Task: estimate the r2SCAN-D4//ωB97X-D3(BJ) result for the gas-phase reaction SnCl2F2 + HF → SnClF3 + HCl (remark: the same calculation in ωB97M-V missed its lab check on activation energies; the saddle lies below the separated products).
Answer: activation enthalpy ΔH‡ at 298 K for the singlet pathway from isolated reactants 28.6 kJ mol⁻¹

Q: What does RPBE give for the Bi monomer at an A step (square microfacet) on Cu(111) (remark: the same calculation in r2SCAN+rVV10 missed its lab check on barriers)?
A: The upper-terrace diffusion barrier (hopping) is 0.041 eV, the activation energy for adatom hopping along the foot of the step is 0.241 eV, the step-descent barrier by hopping, from the upper step edge is 0.539 eV, the additional step-edge barrier for hopping down, taken as descent saddle energy minus terrace saddle energy is 0.411 eV, the Eex for descent of the step (from the upper edge) is 0.173 eV and the EES (exchange), descent saddle relative to terrace saddle is 0.045 eV.